{"formula": "model W native-oxide surface (amorphous WO₃, 4.1 OH sites/nm²) with respect to amorphous SiO₂ (4.1 OH sites/nm²)", "case": "initial uptake of MoCl5 after the inhibitor butylphosphonic acid (100 Pa; a full layer wherever it stays), 10 Pa precursor partial pressure", "xc": "transition-state theory on r2SCAN+rVV10 (no better than guessing on published processes)", "remark": "this method missed its lab check on sticking probabilities; first steps on ideal surfaces, not a film's selectivity; one patch of a glass that a learned potential made; the limits are for a further step that takes 1 s or no time; the slab has a lower form; this approach missed its lab check on selectivity; uptake on SiO2 is rough; uptake on oxidised W is rough", "lower limit of log10 of the uptake rate on oxidised W over that on SiO2 (250 °C)": -0.9, "lower limit of log10 of the uptake rate on oxidised W over that on SiO2 (400 °C)": -0.1, "lower limit of log10 of the uptake rate on oxidised W over that on SiO2 (550 °C)": 0.4, "upper limit of log10 of the uptake rate on oxidised W over that on SiO2 (250 °C)": 4.6, "upper limit of log10 of the uptake rate on oxidised W over that on SiO2 (400 °C)": 4.3, "upper limit of log10 of the uptake rate on oxidised W over that on SiO2 (550 °C)": 3.8}